Simulation summary

[r2SCAN+rVV10] single V atom on S-deficient freestanding monolayer 1T-ZrS2, one S atom removed from the top surface, at the energy maximum along the penetration reaction coordinate: deformation energy, E_def, of the 2D sheet = 3.19 eV
[r2SCAN+rVV10] single Co atom on Se-deficient freestanding monolayer 1T-PtSe2, one Se atom removed from the top surface, at the energy maximum along the penetration reaction coordinate: deformation energy, E_def, of the 2D sheet = 1.92 eV
[r2SCAN+rVV10] one In adatom on free-standing monolayer h-BN with a Stone-Wales defect, at the energy maximum along the penetration reaction coordinate (remark: the atom heals the defect): deformation energy, E_def, of the 2D sheet = 5.63 eV
[rev-vdW-DF2] isolated Re atom on a suspended pristine 1H-TaS2 monolayer, at the energy maximum along the penetration reaction coordinate: deformation energy, E_def, of the 2D sheet = 5.09 eV
[r2SCAN+rVV10] one Pd atom adsorbed on a freestanding 1H-MoS2 monolayer bearing one upper-surface V_S, at 2% biaxial tension, at the energy maximum along the penetration reaction coordinate: deformation energy, E_def, of the 2D sheet = 5.28 eV
[r2SCAN+rVV10] isolated Sn atom on a suspended pristine 1H-WS2 monolayer, at the energy maximum along the penetration reaction coordinate: deformation energy, E_def, of the 2D sheet = 9.14 eV
[r2SCAN+rVV10] one K atom on free-standing monolayer 1H-MoS2 with one Mo vacancy, at the transition state for passing through: deformation energy, E_def, of the 2D sheet = 2.29 eV
[rev-vdW-DF2] isolated Ta atom on a suspended pristine 1H-NbS2 monolayer, at the energy maximum along the penetration reaction coordinate: deformation energy, E_def, of the 2D sheet = 6.33 eV
[r2SCAN+rVV10] Sn on free-standing graphene with an O_4 divacancy (O substituting rim carbons), at the energy maximum along the penetration reaction coordinate: deformation energy, E_def, of the 2D sheet = 4.22 eV
[rev-vdW-DF2] isolated Na atom on a suspended pristine 1H-NbS2 monolayer, at the energy maximum along the penetration reaction coordinate: deformation energy, E_def, of the 2D sheet = 4.89 eV
[r2SCAN+rVV10] single Ca atom on suspended single-layer 1H-MoSe2 with one V_Se in the top face, at the energy maximum along the penetration reaction coordinate: deformation energy, E_def, of the 2D sheet = 5.49 eV
[r2SCAN+rVV10] single Y atom on a freestanding hexagonal-phase SiO2 bilayer, pristine, at the energy maximum along the penetration reaction coordinate (remark: the path didn't fully converge): deformation energy, E_def, of the 2D sheet = 1.10 eV